Calculated properties

r2SCAN+rVV10 gives tetragonal SnO (001) grown on eulytine-type Bi4Ge3O12 (100) a work of interfacial separation of 0.52 J m-2, a shortest nearest-neighbour distance across the interface of 2.04 angstrom and an interface dipole of -0.98 eV.
r2SCAN+rVV10 predicts that cubic LaSn3 (100) grown on orthorhombic Ag2GeS3 (100) (remark: this method failed a lab check: work of separation) has a work of interfacial separation of 1.07 J m-2.
r2SCAN+rVV10 gives trigonal AgScSe2 (10-14) grown on tetragonal AgLaOS (103) a work of interfacial separation of 1.32 J m-2, a shortest nearest-neighbour distance across the interface of 1.96 angstrom and an interface dipole of 1.12 eV.
r2SCAN+rVV10 predicts that rhombohedral SrNiF6 (11-20) grown on orthorhombic Ag2SO4 (111) has a work of interfacial separation of 0.61 J m-2, a shortest nearest-neighbour distance across the interface of 2.24 angstrom and an interface dipole of 1.75 eV.
r2SCAN+rVV10 predicts that F-43m BAs(110) on R-3 ZnPtF6(01-12) has a work of interfacial separation of 0.83 J m-2, a shortest nearest-neighbour distance across the interface of 1.36 angstrom and an interface dipole of -2.59 eV.
r2SCAN+rVV10 gives rhombohedral RbSmO2 (10-14) grown on orthorhombic CaSnO3 (100) a work of interfacial separation of 1.10 J m-2, a shortest nearest-neighbour distance across the interface of 2.00 angstrom and an interface dipole of -2.40 eV.
r2SCAN+rVV10 gives orthorhombic GeSe (001) grown on M-GdNbO4 (010) a work of interfacial separation of 0.37 J m-2, a shortest nearest-neighbour distance across the interface of 2.68 angstrom and an interface dipole of -0.12 eV.
r2SCAN+rVV10 predicts that L12 ScRh3 (110) grown on hexagonal BN (0001) (remark: this method failed a lab check: work of separation) has a work of interfacial separation of 0.87 J m-2.
r2SCAN+rVV10 predicts that Nb(110) on Al2O3(0001) (corundum structure) (remark: this method failed a lab check: a work of adhesion's change between two substrates) has a work of separation (WoS) of 1.74 J m-2, a min(W_sep, 2γ_metal) of 1.74 J m-2 and an equilibrium wetting angle θ_eq of 107 degrees.
r2SCAN+rVV10 gives cubic CdS (110) grown on tetragonal AlGaAs2 (100) [zincblende (110)], lattice match 3 a work of separation (WoS) of 0.77 J m-2, a smallest atom-to-atom distance between the two slabs of 2.27 angstrom and an interface dipole of 0.00 eV.
r2SCAN+rVV10 predicts that Im-3m Ra(111) on P63mc InN(0001)A (remark: this method failed a lab check: work of separation) has a work of interfacial separation of 1.93 J m-2.
r2SCAN+rVV10 gives cubic Rb2TeCl6 (100) grown on tetragonal SrO2 (001) a work of interfacial separation of 0.19 J m-2, a shortest nearest-neighbour distance across the interface of 3.10 angstrom and an interface dipole of -0.32 eV.
r2SCAN+rVV10 predicts that Sn (100) on top of MnP-structured NiSi (210) has a work of separation (WoS) of 1.73 J m-2, a min(W_sep, 2γ_metal) of 1.19 J m-2, an equilibrium wetting angle θ_eq of 0 degrees and a vertical distance across the interface of 1.63 angstrom.
r2SCAN+rVV10 predicts that hexagonal Ru (10-11) grown on orthorhombic CaCl2 (010) (remark: this method failed a lab check: work of separation) has a work of interfacial separation of 0.72 J m-2.
r2SCAN+rVV10 predicts that monoclinic HfZrO4 (102) [ferroelectric hafnia (210)] grown on orthorhombic SiSe2 (100) has a work of interfacial separation of 0.27 J m-2, a shortest nearest-neighbour distance across the interface of 2.80 angstrom and an interface dipole of 0.25 eV.
r2SCAN+rVV10 predicts that Fm-3m HoS(100) on I4/mmm K2UO4(001) (remark: this method failed a lab check: work of separation) has a work of interfacial separation of 0.78 J m-2.
r2SCAN+rVV10 gives orthorhombic Ba5Sb4 (100) grown on hexagonal BN (0001) a work of interfacial separation of 0.24 J m-2, a shortest nearest-neighbour distance across the interface of 3.56 angstrom and an interface dipole of 0.58 eV.
r2SCAN+rVV10 gives cubic ScS (100) grown on orthorhombic La3TaO7 (001) (remark: this method failed a lab check: work of separation) a work of interfacial separation of 1.54 J m-2.
r2SCAN+rVV10 predicts that Fe(110) on ZnGa2O4(001) (spinel structure) (remark: this method failed a lab check: a work of adhesion's change between two substrates) has a work of separation (WoS) of 1.73 J m-2, a min(W_sep, 2γ_metal) of 1.73 J m-2 and an equilibrium wetting angle θ_eq of 113 degrees.
r2SCAN+rVV10 gives rhombohedral NaTlO2 (10-14) grown on cubic InSb (100) a work of interfacial separation of 0.73 J m-2, a shortest nearest-neighbour distance across the interface of 2.13 angstrom and an interface dipole of -0.64 eV.
r2SCAN+rVV10 gives rhombohedral AlF3 (0001) grown on rhombohedral MoS2 (0001) a work of interfacial separation of 0.18 J m-2, a shortest nearest-neighbour distance across the interface of 2.94 angstrom and an interface dipole of 0.00 eV.
r2SCAN+rVV10 predicts that face-centered cubic Pd (110) grown on tetragonal AlGaAs2 (100) [zincblende (110)] (remark: this method failed a lab check: work of separation) has a work of interfacial separation of 3.18 J m-2.
r2SCAN+rVV10 predicts that MgCu2-type ZrW2 (100) grown on t-HfO2 (100) (remark: this method failed a lab check: work of separation) has a work of interfacial separation of 2.68 J m-2.
r2SCAN+rVV10 predicts that CsCl-type PrMg (110) grown on orthorhombic ScSi (010) has a work of interfacial separation of 1.64 J m-2, a shortest nearest-neighbour distance across the interface of 3.04 angstrom and a Φ(film) − Φ(substrate) of 0.85 eV.
r2SCAN+rVV10 predicts that P-3m1 SnSe2(0001) on R3m InSe(0001) has a work of interfacial separation of 0.27 J m-2, a shortest nearest-neighbour distance across the interface of 3.83 angstrom and an interface dipole of 0.11 eV.
r2SCAN+rVV10 gives orthorhombic SrSn (010) grown on L12-ordered CuAu3 (110) a work of interfacial separation of 1.94 J m-2, a shortest nearest-neighbour distance across the interface of 2.64 angstrom and a Φ(film) − Φ(substrate) of -3.01 eV.
r2SCAN+rVV10 gives P-6m2 NbN(10-11) on I41/amd TaBO4(100) (remark: this method failed a lab check: work of separation) a work of interfacial separation of 2.52 J m-2.
r2SCAN+rVV10 gives half-Heusler ZrCoBi (100) grown on cubic NaF (100) a work of interfacial separation of 0.49 J m-2, a shortest nearest-neighbour distance across the interface of 2.02 angstrom and an interface dipole of 1.22 eV.
r2SCAN+rVV10 gives rhombohedral Ga2O3 (0001) grown on rhombohedral SnSb2Te4 (0001) a work of interfacial separation of 0.42 J m-2, a shortest nearest-neighbour distance across the interface of 2.88 angstrom and an interface dipole of 1.07 eV.
r2SCAN+rVV10 gives Pm-3n V3Ge(100) on C2/m NbSb2(001) a work of interfacial separation of 3.50 J m-2, a shortest nearest-neighbour distance across the interface of 2.48 angstrom and a Φ(film) − Φ(substrate) of 0.03 eV.
r2SCAN+rVV10 gives Ir (111) on top of fluorite-structured CeO2 (111) (remark: this method failed a lab check: a work of adhesion's change between two substrates) a work of separation (WoS) of 1.72 J m-2, a min(W_sep, 2γ_metal) of 1.72 J m-2 and an equilibrium wetting angle θ_eq of 114 degrees.
r2SCAN+rVV10 predicts that Sn (100) on top of rhombohedral trifluoride-structured AlF3 (11−20) (remark: this method failed a lab check: a work of adhesion's change between two substrates) has a work of separation (WoS) of 0.29 J m-2, a min(W_sep, 2γ_metal) of 0.29 J m-2 and an equilibrium wetting angle θ_eq of 121 degrees.